First-principles data

Cu(111) (clean surface), RuO4 adsorbed on a full inhibitor layer of trichloro(propyl)silane (bound by Si(nPr)Cl3 → SiC3H7Cl2* + Cl*; 2.0 per nm²), 1.48 nm² cell, gas at 10 Pa
functional: transition-state theory on optB88-vdW//r²SCAN+rVV10
remark: not checked against measurements; it binds more strongly between the inhibitors; with estimated vibrations
log10(equilibrium coverage) of the molecularly adsorbed species at 250 °C, as a fraction of sites and with reactions neglected: -5.6

amorphous SiO₂ film surface with an areal OH density of 4.1/nm², MoCl5 adsorbed on a full inhibitor layer of bis(dimethylamino)dimethylsilane (bound by SiMe2(NMe2)2 + H* → SiC4H12N* + C2H7N; 2.1 per nm²), less one molecule per cell,, 1.45 nm² cell, gas at 10 Pa
functional: transition-state theory on HSE06-D3(BJ)//r²SCAN+rVV10
remark: not checked against measurements; a better pose may have been missed; one patch of a glass that a learned potential made; the reference layer relaxed to a lower form; the slab has a lower form; with estimated vibrations
log10(equilibrium coverage) of the molecularly adsorbed species at 400 °C, as a fraction of sites and with reactions neglected: -7.6